Simulation summary

amorphous Ga-Zn oxide (Ga:Zn = 2:1), Ga atom (neighbours O at 1.85, 1.92, 1.93, 1.93 and 2.07 Å; nearest metal Ga at 2.88 Å; 2.37 Å from the defect) at interstitial H (charge +1; as a hydroxyl; nearest metals Zn at 2.4 Å, Ga at 2.4 Å, Ga at 2.5 Å, Zn at 2.6 Å and Ga at 2.7 Å) | r²SCAN (remark: such values missed their lab check; a learned potential made the glass) | ⁷¹Ga NMR quadrupolar coupling parameter C_Q -10.3 MHz | EFG asymmetry parameter η 0.82
amorphous Ga-Zn oxide (Ga:Zn = 5:1), Ga atom (with a share of the trapped electrons; neighbours O at 1.83, 1.90 and 1.95 Å; nearest metal Ga at 2.43 Å; 3.82 Å from the defect) at interstitial H (charge -1; as a hydroxyl; nearest metals Ga at 2.4 Å, Ga at 2.5 Å, Ga at 2.8 Å, Ga at 3.0 Å and Ga at 3.2 Å) | HSE06 on r²SCAN geometries (remark: such values missed their lab check; a learned potential made the glass; metals trap two of the electrons; includes a lasting rearrangement of the glass) | ⁷¹Ga NMR quadrupolar coupling parameter C_Q -23.0 MHz | EFG asymmetry parameter η 0.54
amorphous indium gallium oxide with an atomic In:Ga ratio of 1:2, Ga atom (bonded to 4 O; 3.28 Å from the defect) at an O vacancy (charge 0; the missing O was bonded to 2 In and 1 Ga; nearest metals In at 1.6 Å, Ga at 1.8 Å, In at 2.7 Å, Ga at 3.0 Å and Ga at 3.3 Å) | r²SCAN (remark: such values missed their lab check; a learned potential made the glass; the sign means little, as η is near 1) | ⁷¹Ga NMR quadrupolar coupling parameter C_Q -15.0 MHz | EFG asymmetry parameter η 0.90
amorphous In-Ga-Zn oxide (In:Ga:Zn = 1:4:1), Ga atom (bonded to 4 O; 3.30 Å from the defect) at an O vacancy holding one H (charge -1; as H on metal; the missing O was bonded to 3 Ga; nearest metals Ga at 1.5 Å, Ga at 2.1 Å, Ga at 2.4 Å, Ga at 3.7 Å and Ga at 3.8 Å) | LAK on r²SCAN geometries (remark: such values missed their lab check; a learned potential made the glass; metals trap two of the electrons, and in HSE06 such forms are almost never as stable as charge +1) | ⁷¹Ga NMR quadrupolar coupling parameter C_Q 27.0 MHz
amorphous indium gallium oxide with an atomic In:Ga ratio of 1:5, Ga atom (bonded to 5 O at 1.85 to 2.09 Å), defect-free quenched configuration #3 | r²SCAN (remark: such values missed their lab check; a learned potential made the glass) | ⁷¹Ga NMR quadrupolar coupling parameter C_Q 14.7 MHz | EFG asymmetry parameter η 0.31
non-crystalline Ga<sub>2</sub>O<sub>3</sub>, Ga atom (bonded to 5 O; 3.38 Å from the defect) at an O vacancy holding one H (charge -1; as H on metal; the missing O was bonded to 3 Ga; nearest metals Ga at 1.4 Å, Ga at 1.5 Å, Ga at 2.6 Å, Ga at 2.8 Å and Ga at 3.4 Å) | r²SCAN (remark: such values missed their lab check; a learned potential made the glass; the structure isn't a minimum in HSE06; metals trap two of the electrons) | ⁷¹Ga NMR quadrupolar coupling parameter C_Q -11.0 MHz | EFG asymmetry parameter η 0.84
amorphous indium gallium oxide with an atomic In:Ga ratio of 3:1, Ga atom (bonded to 4 O; 2.26 Å from the defect) at an O vacancy (charge +2; the missing O was bonded to 2 In and 1 Ga; nearest metals Ga at 2.3 Å, In at 2.5 Å, In at 2.5 Å, Ga at 2.6 Å and In at 2.9 Å) | r²SCAN (remark: such values missed their lab check; a learned potential made the glass) | ⁷¹Ga NMR quadrupolar coupling parameter C_Q 17.3 MHz | EFG asymmetry parameter η 0.57
amorphous In-Ga-Zn-O (In:Ga:Zn = 2:3:1), Ga atom (bonded to 4 O at 1.82 to 1.87 Å), defect-free quenched configuration #3 | r²SCAN (remark: such values missed their lab check; a learned potential made the glass) | ⁷¹Ga NMR quadrupolar coupling parameter C_Q -7.2 MHz | EFG asymmetry parameter η 0.81